rev-vdW-DF2 predicts that the Si3H8 + Cl → SiH3SiH2SiH2 + HCl reaction with all species adsorbed on Ni/Si-terminated NiSi(111) has a Si-H bond length in the transition state (breaking bond) of 2.00 Å, a hydrogen-chlorine distance in the activated complex (bond being formed) of 1.67 Å, a ν‡ (magnitude of the imaginary frequency, fixed slab) of 836 cm-1, a q_ads(TS), net Bader charge of -0.31 e and a zero-point energy contribution to the forward activation barrier of -0.09 eV.
rev-vdW-DF2 predicts that H–Si bond cleavage in adsorbed SiH on Ru(10-11), leaving H* and Si* (remark: the saddle is mainly another motion than the bond's breaking) has a Si-H bond length in the transition state (breaking bond) of 1.56 Å, a ν‡ (magnitude of the imaginary frequency, fixed slab) of 644 cm-1, a q_ads(TS), net Bader charge of 0.32 e and a zero-point energy contribution to the forward activation barrier of -0.05 eV.
rev-vdW-DF2 predicts that the bond scission step SiH4* → SiH3* + H* on the Co/Si-terminated (100) facet of CoSi at an initial coverage of 8.5 Cl* per nm² (1.17 nm² surface supercell) (remark: the surface itself rearranges) has a Si-H bond length in the transition state (breaking bond) of 2.22 Å, a ν‡ (magnitude of the imaginary frequency, fixed slab) of 513 cm-1, a q_ads(TS), net Bader charge of 0.04 e and a zero-point energy contribution to the forward activation barrier of -0.02 eV.
rev-vdW-DF2 predicts that dissociation of adsorbed SiHI2 into adsorbed SiI2 and an adsorbed H atom on Si-terminated MnP-type RhSi(011) (axes b < a < c) has a Si-H bond length in the transition state (breaking bond) of 2.43 Å, a ν‡ (magnitude of the imaginary frequency, fixed slab) of 384 cm-1, a q_ads(TS), net Bader charge of 0.22 e and a zero-point energy contribution to the forward activation barrier of -0.07 eV.
rev-vdW-DF2 gives the reaction SiHCl* → SiCl* + H* on Si-terminated C49-TiSi2(021) (axes a < c < b) a Si-H bond length in the transition state (breaking bond) of 2.17 Å, a ν‡ (magnitude of the imaginary frequency, fixed slab) of 655 cm-1, a q_ads(TS), net Bader charge of -0.54 e and a zero-point energy contribution to the forward activation barrier of -0.08 eV.
rev-vdW-DF2 predicts that the surface reaction SiH3Cl(a) → SiH2Cl(a) + H(a) on the Si termination of CoSi2(111) in the presence of 16.1 preadsorbed Si atoms per nm² (1.12 nm² surface supercell) (remark: DFT didn't follow the whole path) has a Si-H bond length in the transition state (breaking bond) of 1.75 Å, a ν‡ (magnitude of the imaginary frequency, fixed slab) of 408 cm-1, a q_ads(TS), net Bader charge of -0.28 e and a zero-point energy contribution to the forward activation barrier of -0.10 eV.
rev-vdW-DF2 predicts that adsorbed Si2H6 + adsorbed Cl → adsorbed SiH3SiH2 + adsorbed HCl on Ru/Si-terminated CsCl-type RuSi(110) has a Si-H bond length in the transition state (breaking bond) of 2.40 Å, a hydrogen-chlorine distance in the activated complex (bond being formed) of 1.47 Å, a ν‡ (magnitude of the imaginary frequency, fixed slab) of 153 cm-1, a q_ads(TS), net Bader charge of 0.23 e and a zero-point energy contribution to the forward activation barrier of -0.09 eV.
rev-vdW-DF2 predicts that the reaction of adsorbed Si3H8 with adsorbed F to give adsorbed SiH3SiH2SiH2 and HF on silicon-terminated IrSi(011) (lattice constants b < a < c) has a Si-H bond length in the transition state (breaking bond) of 1.92 Å, a hydrogen-fluorine distance in the activated complex (bond being formed) of 1.25 Å, a ν‡ (magnitude of the imaginary frequency, fixed slab) of 1213 cm-1, a q_ads(TS), net Bader charge of -0.47 e and a zero-point energy contribution to the forward activation barrier of -0.10 eV.
rev-vdW-DF2 gives the PtSi(011) surface reaction cyclo[C(CH3)(SiH2)CHCHCHCH]* → cyclo[C(CH3)(SiH)CHCHCHCH]* + H* (silicon termination, unit cell with b < a < c) (remark: the saddle has no imaginary mode on a rigid slab) a Si-H bond length in the transition state (breaking bond) of 1.96 Å, a q_ads(TS), net Bader charge of -1.07 e and a zero-point energy contribution to the forward activation barrier of -0.06 eV.
rev-vdW-DF2 predicts that the loss of one H atom from adsorbed SiH2Cl to the Cu(111) surface, leaving SiHCl* and H* has a Si-H bond length in the transition state (breaking bond) of 2.16 Å, a ν‡ (magnitude of the imaginary frequency, fixed slab) of 550 cm-1, a q_ads(TS), net Bader charge of -0.06 e and a zero-point energy contribution to the forward activation barrier of -0.09 eV.
rev-vdW-DF2 gives dissociation of cyclo[CH(SiH3)CHCHCHCH]* into cyclo[CH(SiH2)CHCHCHCH]* and H* on the Ni-terminated (100) slab of δ-Ni2Si (b < a < c) (remark: it probably has a faster way to split) a Si-H bond length in the transition state (breaking bond) of 2.08 Å, a ν‡ (magnitude of the imaginary frequency, fixed slab) of 356 cm-1, a q_ads(TS), net Bader charge of -0.14 e and a zero-point energy contribution to the forward activation barrier of -0.04 eV.
rev-vdW-DF2 predicts that the reaction SiH3N(CH3)2* → SiH2N(CH3)2* + H* on Si-terminated ZrSi2(021) (axes c < a < b) (remark: DFT didn't follow the whole path) has a Si-H bond length in the transition state (breaking bond) of 1.60 Å, a ν‡ (magnitude of the imaginary frequency, fixed slab) of 95 cm-1, a q_ads(TS), net Bader charge of -0.35 e and a zero-point energy contribution to the forward activation barrier of 0.00 eV.
rev-vdW-DF2 gives the reaction SiHCl* → SiCl* + H* on Rh(211) a Si-H bond length in the transition state (breaking bond) of 2.02 Å, a ν‡ (magnitude of the imaginary frequency, fixed slab) of 520 cm-1, a q_ads(TS), net Bader charge of 0.47 e and a zero-point energy contribution to the forward activation barrier of 0.01 eV.
rev-vdW-DF2 predicts that splitting of chemisorbed SiH2N(CH3)2 into adsorbed SiHN(CH3)2 and a hydrogen adatom on Si-terminated MoSi2(112) with the tetragonal structure has a Si-H bond length in the transition state (breaking bond) of 1.75 Å, a ν‡ (magnitude of the imaginary frequency, fixed slab) of 537 cm-1, a q_ads(TS), net Bader charge of -0.40 e and a zero-point energy contribution to the forward activation barrier of -0.10 eV.
rev-vdW-DF2 predicts that the elementary step SiHF* → SiF* + H* at the Si/Ti-terminated (0001) surface of Ti5Si3 (remark: the program warned about an electronic state; the barrier may be too low, as DFT didn't follow the whole path) has a Si-H bond length in the transition state (breaking bond) of 2.24 Å, a ν‡ (magnitude of the imaginary frequency, fixed slab) of 61 cm-1, a q_ads(TS), net Bader charge of -1.27 e and a zero-point energy contribution to the forward activation barrier of -0.04 eV.
rev-vdW-DF2 predicts that splitting of chemisorbed SiHCH3 into adsorbed SiCH3 and a hydrogen adatom on Si-terminated NiSi2(111) has a Si-H bond length in the transition state (breaking bond) of 2.05 Å, a ν‡ (magnitude of the imaginary frequency, fixed slab) of 705 cm-1, a q_ads(TS), net Bader charge of -0.12 e and a zero-point energy contribution to the forward activation barrier of -0.09 eV.